- In diffusion along the coincidence interface of Ir(111) with O-terminated α-quartz SiO2(0001), matched at 13:4 surface cells, rotated by 13.9°, SiO2 strained by -0.4% and -0.4%: r²SCAN (remark: this method missed its lab check; an idealized interface) E(substitutional In) − E(most stable In state there) 0.01 eV, energy of substitutional In paired with an Ir-site vacancy, relative to the lowest-energy In state there 0.11 eV
- indium diffusion along the CSL heterointerface of Cu(111) and N-terminated TaN(0001) in the WC structure, 4:3 supercell match, relative rotation 30°, with the strain (-0.6% and -0.6%) applied to TaN: RPBE (remark: the same calculation in r2SCAN missed its lab check; an idealized interface) E(substitutional In) − E(most stable In state there) 0.04 eV, energy of substitutional In paired with an Cu-site vacancy, relative to the lowest-energy In state there 0.00 eV